formula, space group, theory, cell volume per atom [Å³ per atom]
Sb(HF2)F4, C2/m, r2SCAN+rVV10, 12.7
CePd₂Sn₄, #63, r2SCAN meta-GGA, 23.0
Mg₈AuAl₂, #71, r2SCAN meta-GGA, 20.5
La2Rh3AuGa4, P-4m2, r2SCAN meta-GGA, 19.3
RbLaTeCl₂, #63, r2SCAN+rVV10, 36.1
KFeZrSe₃, #11, r2SCAN+rVV10, 24.8
La₈Ag, #139, r2SCAN meta-GGA, 34.0
Na3Y2AcTe6, C2/m, r2SCAN+rVV10, 32.9